Simulation summary

transition-state theory on r2SCAN+rVV10 predicts that the reaction Mo(CO)6 → Mo(CO)5* + CO* at a full inhibitor layer of 1,2,4-triazole (bound by triazole → C2H2N3* + ½ H2; 5.6 per nm²) on bare (100) face of TiN (1.78 nm² cell, gas at 10 Pa) (remark: not checked against measurements; from a constrained structure, not a true saddle; its electronic state is in doubt; the final products' energy is unknown; with estimated vibrations) has a log10 of the net rate per site in s⁻¹, ignoring competing reactions (150 °C) of -47.0, a log10 of the net rate per site in s⁻¹, ignoring competing reactions (250 °C) of -38.4 and a log10 of the net rate per site in s⁻¹, ignoring competing reactions (350 °C) of -32.5. transition-state theory on ωB97M-V//r2SCAN+rVV10 predicts that the reaction C2H5S2* + H* → ethanedithiol at a full inhibitor layer of 1,2-ethanedithiol (bound by ethanedithiol + OH* → C2H5S2* + H2O; 3.3 per nm²) on a-HfO2 slab with 6.7 surface OH per nm² (1.19 nm² cell) (remark: r2SCAN+rVV10 missed its lab check on layers' densities and losses; one patch of a glass that a learned potential made; the loss may only thin the layer) has a log10 of the net rate per site in s⁻¹, ignoring competing reactions (150 °C) of -2.0, a log10 of the net rate per site in s⁻¹, ignoring competing reactions (250 °C) of 1.9, a log10 of the net rate per site in s⁻¹, ignoring competing reactions (350 °C) of 4.4 and a log10 of the net rate per site in s⁻¹, ignoring competing reactions (450 °C) of 6.3. transition-state theory on r2SCAN+rVV10 gives the reaction Ru(chd)(CO)3 → Ru(CO)3* + chd* (Ru(chd)(CO)3 = tricarbonyl(1,3-cyclohexadiene)ruthenium) at a full inhibitor layer of pyridine (bound by pyridine → C5H4N* + ½ H2; 4.7 per nm²), less one molecule per cell, on clean Cu(111) surface (1.48 nm² cell, gas at 10 Pa) (remark: not checked against measurements; a by-product's leaving isn't counted; from a constrained structure, not a true saddle; the inhibitors move aside, over an unknown barrier; with estimated vibrations) a log10 of the net rate per site in s⁻¹, ignoring competing reactions (150 °C) of -22.3, a log10 of the net rate per site in s⁻¹, ignoring competing reactions (250 °C) of -18.1 and a log10 of the net rate per site in s⁻¹, ignoring competing reactions (350 °C) of -15.2. transition-state theory on r2SCAN+rVV10 predicts that the reaction Mo(C6H6)2 → C12H11Mo* + H* (by C-H scission) at a full inhibitor layer of aniline (bound by aniline → C6H6N* + ½ H2; 2.7 per nm²) on clean W(110) surface (1.48 nm² cell, gas at 10 Pa) (remark: not checked against measurements; a structure isn't fully relaxed; assumes that the H is carried off; the inhibitors move aside, over an unknown barrier; with estimated vibrations) has a log10 of the net rate per site in s⁻¹, ignoring competing reactions (150 °C) of -2.5, a log10 of the net rate per site in s⁻¹, ignoring competing reactions (250 °C) of -2.1 and a log10 of the net rate per site in s⁻¹, ignoring competing reactions (350 °C) of -1.9. transition-state theory on rev-vdW-DF2//r2SCAN+rVV10 gives the reaction Hf(NMe2)4 → Hf(NMe2)3* + NMe2* (Hf(NMe2)4 = tetrakis(dimethylamido)hafnium) at a full inhibitor layer of (dimethylamino)trimethylsilane (bound by SiMe3(NMe2) → SiC5H14N* + ½ H2; 2.0 per nm²) on clean Rh(111) surface (0.99 nm² cell, gas at 10 Pa) (remark: not checked against measurements; a surface atom is drawn up, over an unknown barrier; from a constrained structure, not a true saddle; its electronic state is in doubt; r2SCAN+rVV10's magnetism here may be an artefact; the final products' energy is unknown; with estimated vibrations) a log10 of the net rate per site in s⁻¹, ignoring competing reactions (150 °C) of -44.0, a log10 of the net rate per site in s⁻¹, ignoring competing reactions (250 °C) of -36.9 and a log10 of the net rate per site in s⁻¹, ignoring competing reactions (350 °C) of -32.1. transition-state theory on optB88-vdW//r2SCAN+rVV10 predicts that the reaction Mo(CO)2(NO)* + H2 → MoH(CO)2(NO)* + H* (with that H on an atom that held the fragment) on hydroxylated monoclinic ZrO2(-111), with 4.5 bridging OH per nm², carrying the product of O-H* + Mo(MeCp)(CO)2(NO) → O-Mo(CO)2(NO)* + MeCpH (1.33 nm² cell, gas at 10 Pa) (remark: not checked against measurements; the product can fall back, so it assumes a further step that takes 1 s; the reference surface relaxed to a lower form) has a log10 of the net rate per site in s⁻¹, ignoring competing reactions (150 °C) of -4.5, a log10 of the net rate per site in s⁻¹, ignoring competing reactions (250 °C) of -5.0, a log10 of the net rate per site in s⁻¹, ignoring competing reactions (350 °C) of -5.8 and a log10 of the net rate per site in s⁻¹, ignoring competing reactions (450 °C) of -6.5. transition-state theory on rev-vdW-DF2//r2SCAN+rVV10 gives the reaction Mo(PhEt)(PhEt·H)* + H2 → MoH(PhEt)* + PhEt·H2 on amorphous TiO2 with 4.1 OH per nm², carrying the product of O-H* + Mo(PhEt)2 → O-Mo(PhEt)(PhEt·H)* (1.46 nm² cell, gas at 10 Pa) (remark: not checked against measurements; a lower path may exist; one patch of a glass that a learned potential made; other bonds change too; the precursor's own reaction is doubtful) a log10 of the net rate per site in s⁻¹, ignoring competing reactions (150 °C) of -7.8, a log10 of the net rate per site in s⁻¹, ignoring competing reactions (250 °C) of -4.9, a log10 of the net rate per site in s⁻¹, ignoring competing reactions (350 °C) of -3.3 and a log10 of the net rate per site in s⁻¹, ignoring competing reactions (450 °C) of -2.4. transition-state theory on ωB97M-V//r2SCAN+rVV10 gives the reaction N-H* + HfCp(NMe2)3 → N-Hf(C5H5)(NMe2)2* + HNMe2 (HfCp(NMe2)3 = (cyclopentadienyl)tris(dimethylamido)hafnium) on a-Si3N4 surface bearing 4.3 NH2 groups and 4.3 NH groups per nm² (1.16 nm² cell, gas at 10 Pa) (remark: r2SCAN+rVV10 missed its lab check on sticking probabilities; a lower, reacted state exists; its edge-sharing tetrahedra may be unusually reactive; one patch of a glass that a learned potential made; the slab has a lower form) a log10 of the net rate per site in s⁻¹, ignoring competing reactions (150 °C) of 2.2, a log10 of the net rate per site in s⁻¹, ignoring competing reactions (250 °C) of 1.0, a log10 of the net rate per site in s⁻¹, ignoring competing reactions (350 °C) of 0.2 and a log10 of the net rate per site in s⁻¹, ignoring competing reactions (450 °C) of -0.4. transition-state theory on optB88-vdW//r2SCAN+rVV10 gives the reaction O-H* + Ru(EtCp)(dmpd) → O-Ru(dmpd)* + EtCpH (Ru(EtCp)(dmpd) = (2,4-dimethylpentadienyl)(ethylcyclopentadienyl)ruthenium) on SiOCH model surface of methylated a-SiO2 (2.8 Si-CH3/nm², 1.4 OH/nm²) (1.45 nm² cell, gas at 10 Pa) (remark: r2SCAN+rVV10 missed its lab check on sticking probabilities; one patch of a glass that a learned potential made; the slab may have a lower form) a log10 of the net rate per site in s⁻¹, ignoring competing reactions (150 °C) of -14.3, a log10 of the net rate per site in s⁻¹, ignoring competing reactions (250 °C) of -11.0, a log10 of the net rate per site in s⁻¹, ignoring competing reactions (350 °C) of -8.6 and a log10 of the net rate per site in s⁻¹, ignoring competing reactions (450 °C) of -6.9. transition-state theory on ωB97M-V//r2SCAN+rVV10 predicts that the reaction C4H7O2* + H2 → nPrCOOH + H* at a full inhibitor layer of butanoic acid (bound by nPrCOOH + OH* → C4H7O2* + H2O; 4.5 per nm²) on a-Al2O3 slab with 7.2 surface OH per nm² (1.11 nm² cell, gas at 10 Pa) (remark: r2SCAN+rVV10 missed its lab check on layers' densities and losses; a higher saddle may lie on the way; one patch of a glass that a learned potential made; the loss may only thin the layer; the reference surface relaxed to a lower form; the slab has a lower form) has a log10 of the net rate per site in s⁻¹, ignoring competing reactions (150 °C) of -21.5, a log10 of the net rate per site in s⁻¹, ignoring competing reactions (250 °C) of -16.8, a log10 of the net rate per site in s⁻¹, ignoring competing reactions (350 °C) of -13.7 and a log10 of the net rate per site in s⁻¹, ignoring competing reactions (450 °C) of -11.4. transition-state theory on r2SCAN+rVV10 predicts that the reaction Si-H* + RuO4 → Si-(RuO4·H)* on H-terminated Si(110) (one H per top-layer Si atom) (1.25 nm² cell, gas at 10 Pa) (remark: this method missed its lab check on sticking probabilities; a lower path may exist; a lower, reacted state exists; an electron probably moves on adsorption) has a log10 of the net rate per site in s⁻¹, ignoring competing reactions (150 °C) of 2.5, a log10 of the net rate per site in s⁻¹, ignoring competing reactions (250 °C) of 2.2, a log10 of the net rate per site in s⁻¹, ignoring competing reactions (350 °C) of 2.1 and a log10 of the net rate per site in s⁻¹, ignoring competing reactions (450 °C) of 2.0. transition-state theory on r2SCAN+rVV10 gives the reaction [C2H5O]* + Ru(PhEt)(Et-chd) → [C2H5O]Ru(PhEt)* + Et-chd (Ru(PhEt)(Et-chd) = (1-ethyl-1,4-cyclohexadiene)(ethylbenzene)ruthenium) at a full inhibitor layer of ethanol (bound by EtOH → C2H5O* + ½ H2; 5.7 per nm²), less one molecule per cell, on clean Ru(0001) surface (1.57 nm² cell, gas at 10 Pa) (remark: not checked against measurements; a spectator ligand has slipped on or left its metal; from a constrained structure, not a true saddle; the true top may be higher; with estimated vibrations) a log10 of the net rate per site in s⁻¹, ignoring competing reactions (350 °C) of -19.3. transition-state theory on rev-vdW-DF2//r2SCAN+rVV10 predicts that the reaction C3H9OSi* + H2O → C3H10OSi + OH* at a full inhibitor layer of (dimethylamino)trimethylsilane (bound by SiMe3(NMe2) + H* → SiC3H9* + C2H7N; 2.8 per nm²) on wurtzite CoO(0001) with 5.7 bridging OH per nm² (a model of cobalt's native oxide) (1.40 nm² cell, gas at 10 Pa) (remark: r2SCAN+rVV10 missed its lab check on layers' densities and losses; a higher saddle may lie on the way; includes a rearrangement of the surface; the saddle may be that of another motion; the top comes before the co-reactant splits; this method nearly closes the oxide's gap) has a log10 of the net rate per site in s⁻¹, ignoring competing reactions (150 °C) of -4.2, a log10 of the net rate per site in s⁻¹, ignoring competing reactions (250 °C) of -3.4, a log10 of the net rate per site in s⁻¹, ignoring competing reactions (350 °C) of -2.8 and a log10 of the net rate per site in s⁻¹, ignoring competing reactions (450 °C) of -2.3. transition-state theory on rev-vdW-DF2//r2SCAN+rVV10 predicts that the reaction [C8H18O3P]* + Mo(CO)6 → [C8H18O3P]Mo(CO)5* + CO at a full inhibitor layer of octylphosphonic acid (bound by OctPO3H2 → PC8H18O3* + ½ H2; 5.9 per nm²), less one molecule per cell, on clean Mo(110) surface (1.54 nm² cell, gas at 10 Pa) (remark: not checked against measurements; from a constrained structure, not a true saddle; the final products' energy is unknown; the reference layer relaxed to a lower form; with estimated vibrations) has a log10 of the net rate per site in s⁻¹, ignoring competing reactions (150 °C) of -70.5, a log10 of the net rate per site in s⁻¹, ignoring competing reactions (250 °C) of -57.7 and a log10 of the net rate per site in s⁻¹, ignoring competing reactions (350 °C) of -49.0. transition-state theory on optB88-vdW//r2SCAN+rVV10 gives the reaction Ru(EtCp)2 → C14H17Ru* + H* (by C-H scission; Ru(EtCp)2 = bis(ethylcyclopentadienyl)ruthenium) at a full inhibitor layer of butanethiol (bound by BuSH → C4H9S* + H*; 2.5 per nm²), less one molecule per cell, on bare (100) face of TiC (1.21 nm² cell, gas at 10 Pa) (remark: not checked against measurements; an unconfirmed saddle; the product can fall back, so it assumes a further step that takes 1 s; with estimated vibrations) a log10 of the net rate per site in s⁻¹, ignoring competing reactions (150 °C) of -12.8, a log10 of the net rate per site in s⁻¹, ignoring competing reactions (250 °C) of -12.0 and a log10 of the net rate per site in s⁻¹, ignoring competing reactions (350 °C) of -12.3. transition-state theory on rev-vdW-DF2//r2SCAN+rVV10 gives the reaction CoCp2 → Co(C5H5)* + C5H5* (CoCp2 = bis(cyclopentadienyl)cobalt) at a full inhibitor layer of acetic acid (bound by AcOH → C2H3O2* + ½ H2; 6.8 per nm²), less one molecule per cell, on clean Co(0001) surface (1.47 nm² cell, gas at 10 Pa) (remark: not checked against measurements; a structure isn't fully relaxed; from a constrained structure, not a true saddle; its electronic state is in doubt; the final products' energy is unknown; the inhibitors move aside, over an unknown barrier; with estimated vibrations) a log10 of the net rate per site in s⁻¹, ignoring competing reactions (150 °C) of -46.5, a log10 of the net rate per site in s⁻¹, ignoring competing reactions (250 °C) of -37.9 and a log10 of the net rate per site in s⁻¹, ignoring competing reactions (350 °C) of -32.0.